Crystal; Symmetry; Case; Theory; Result
Ca4IBr7; No. 8; -; AM05; energy of formation -2.1 eV/atom
Cd3SSeTe; No. 44; (001) biaxial strain, ε = -1%; DFT (PBE); "longest distance from Te to its first shell of neighbours 2.822 Å; strain normal to the (001) plane 1.385 %"